Simulation summary

With RPBE, we obtain for a single Ag adatom at a B step (with a triangular microfacet) of Hf(0001) an adsorption energy difference between the foot of the step and the terrace (step minus terrace, negative if the step is favored) of -0.158 eV.